DFT results

PET-MAD (a learned potential that was trained on r2SCAN), at its own relaxed structure and not DFT's gives YAu3 in Pmmn an E_f of -0.75 eV atom⁻¹. As measured, KBr (Fm-3m) has a formation enthalpy of -393.8 kJ/mol (B1, 298.15 K). B3LYP predicts that B1 KBr has an E_f of -1.99 eV atom⁻¹. Experiment gives PdS2 (Pbca) a formation enthalpy of -19 kcal/mol. optB86b-vdW gives orthorhombic PdS₂ in Pbca an E_f of -0.31 eV atom⁻¹. In experiments on SrS (Fm-3m), the formation enthalpy is -469 kJ/mol (293 K). MACE-MPA-0 (a learned potential that was trained on PBE), at its own relaxed structure and not DFT's gives rock-salt SrS in Fm-3m an E_f of -2.14 eV atom⁻¹.